{"formula": "uncovered (111) face of platinum", "case": "surface Pt atom (bonded to 9 Pt, and to C of the adsorbate; 0.1 Å above the adsorbate-free surface's top heavy atom; one of 5 alike) beside the adsorbed product of the step W(CO)5* → W(CO)4* + CO* (earlier: W(CO)6 dissociates at its bond to CO), coverage 0.94 per nm²", "xc": "PBEsol ΔSCF on r²SCAN+rVV10 geometries", "remark": "its lab check passed, but had no case like this; the program warned about the relaxation's electronic state; the product may have lower forms", "core-level Pt 4f7/2 binding energy (from the Fermi level, calibrated to one measured line) [eV]": 71.15, "core-level Pt 4f7/2 binding-energy shift (relative to the substrate's own line) [eV]": 0.08}
{"formula": "Ge on Ta's site in amorphous Cu50Ta50", "case": "mean over sites", "xc": "PBEsol on r²SCAN geometries", "remark": "not checked against measurements; a learned potential made the glass; only 1 site gave a value; sites were chosen for an easy hop of the host's atom", "binding energy to a neighbouring Ta vacancy (positive if they attract) [eV]": -0.18, "barrier to hop into a neighbouring Ta vacancy [eV]": 0.27}
{"formula": "silicon", "case": "substitutional Se impurity paired with interstitial F, charge 0, spin 1/2, about Cs symmetry, nucleus: Si with 4 Si at 2.36 Å, 4.46 Å from the atom with the most spin, mean of 6 alike", "xc": "HSE06", "remark": "probably depends on the cell's size; sensitive to the k-mesh", "net spin on the atom (in its Voronoi cell) [electrons]": 0.002, "net s spin on the atom (in its PAW sphere) [electrons]": 0.002}
{"formula": "SiHCl3 on Si-terminated TaSi2(10-12) with 11.8 preadsorbed Si atoms per nm²", "case": "1.53 nm² cell", "xc": "RPBE//rev-vdW-DF2", "remark": "the same calculation in rev-vdW-DF2 missed its lab check on clean surfaces", "adsorption energy (negative if bound) [eV]": 0.30}
{"formula": "bare Ti(0001)", "case": "ordered monolayer of the phosphonic acid C18H39O3P (R-PO(OH)2 → RPO3H* + ½ H2, R = octadecyl), 3.85 molecules per nm², 2 per cell", "xc": "rev-vdW-DF2", "remark": "this kind of calculation missed its lab check; r2SCAN+rVV10's magnetism here may be an artefact; a packing that reacted further is lower, so the layer may not last; without spin, though the layer may be magnetic", "monolayer thickness (from the uncoated surface's top atom to the molecules', not counting H) [Å]": 18.0}
{"formula": "alpha-cristobalite SiO2 (101) surface carrying 4.9 × 10¹⁴ single silanols/cm²", "case": "band of the Si-O stretch of OH bonded to Si (mixed with the motion of the slab's own bonds; bend of OH bonded to Si; the higher in wavenumber of 2 such; 6 modes per cell) at the reacting site after the step O-H* + MoOCl4 → O-MoOCl3* + HCl, 1.6 nm² cell", "xc": "PBEsol", "remark": "such values missed their lab check in r2SCAN+rVV10; the product may have lower forms", "harmonic wavenumber (intensity-weighted mean) [cm-1]": 957}
{"formula": "C_O-H complex near the a-Al2O3/a-InGaZnO4 interface", "case": "1.2 Å into the amorphous InGaZnO4 from interface 1", "xc": "HSE06", "remark": "one site in one model; includes a wider rearrangement of the stack; an unsure charge correction; its depth differs with its charge; the passivant doesn't stay bonded at the defect; not checked against measurements", "binding energy (positive if bound) relative to interstitial H 4.7 Å into the amorphous InGaZnO4 (Fermi level at the VBM of amorphous InGaZnO4) [eV]": -0.79, "binding energy (positive if bound) relative to interstitial H 4.7 Å into the amorphous InGaZnO4 (Fermi level at mid-gap of amorphous InGaZnO4) [eV]": -0.79}
{"formula": "polar Pca2₁ phase of Hf0.5Zr0.5O2 with 3.12 cat.% Zn and compensating vacancies on 1.56% of O sites", "case": "(111) film at -2% biaxial strain, one quasi-random Zr16Hf15ZnO63 cell, uniform polarization reversal through the tetragonal structure", "xc": "r²SCAN+rVV10", "remark": "this method missed its lab check; the tetragonal structure is distorted; real films switch at far lower fields", "intrinsic coercive field from the path's steepest slope (forward) [MV/cm]": 12.8, "intrinsic coercive field from the path's steepest slope (backward) [MV/cm]": 8.5}
{"formula": "reaction AlH2(acac)* → AlH(acac)* + H* on Al-terminated NiAl(100)", "case": "acac: acetylacetonate", "xc": "r²SCAN+rVV10//rev-vdW-DF2", "remark": "the same calculation in rev-vdW-DF2 missed its lab check; a bond is so stretched that an adsorbate may be little more than its pieces", "activation barrier from the adsorbed reactant [eV]": 0.39}
{"formula": "Bi/Ta co-substituted rutile TiO2 (1 Bi and 1 Ta per 16 f.u., each replacing one Ti)", "case": "lowest arrangement found, stress-free, space group C2, the ideal rutile cell's axes a ≤ b", "xc": "LDA", "remark": "not checked against measurements; the rutile cell can't hold a distortion that may lower it", "lattice constant a [Å]": 4.600, "lattice constant b [Å]": 4.600, "lattice constant c [Å]": 2.971, "volume per formula unit [Å³]": 31.44, "largest deviation of a cell angle from 90° [degrees]": 0.3}
{"formula": "4H-SiC", "sg": "P63mc", "case": "Al on Si's site next to P on C's site, 4H polytype, charge 0, on the C site with 4 Si at 1.89 Å and the Si site with 4 C at 1.88 to 1.89 Å, atom: P with 3 Si at 2.13 Å and 1 Al at 2.23 Å, part of the defect", "xc": "HSE06 ΔSCF on r²SCAN geometries", "remark": "such values missed their lab check, which had only other elements", "core-level P 2p binding-energy shift (relative to P on Si's site at charge +1) [eV]": -3.98}
{"formula": "F_O defect in amorphous InGaZnO4", "case": "at an O site originally bonded to Ga at 1.91 Å, In at 2.14 Å, In at 2.26 Å, In at 2.33 Å", "xc": "HISS", "remark": "a learned potential made the glass; not checked against measurements; one site in one model", "Fermi level, counted upwards from the conduction band minimum, at which the ion takes two electrons and parts into a neutral O vacancy and a distant ion (charge +1) [eV]": 0.80}